Computed values

According to r2SCAN+rVV10, LaIn2GaBr6 [R3, no. 146] has an electron mass (in the ab plane) of 4.6 m_e and an electron mass (along c) of 1.5 m_e.
At the r2SCAN+U level, MgCrP2O7 [C2] shows an electron mass (at 25° from [101]) of 2.0 m_e and an electron mass (along b) of 3.1 m_e.
According to r2SCAN+rVV10, LiCe2I6 [P-1, no. 2] has an electron mass (at 2° from b) of 32 m_e.
At the r2SCAN level, Ag2CuMgCl6 [P1, no. 1] shows an electron mass (at 12° from [1−11]) of 8.2 m_e.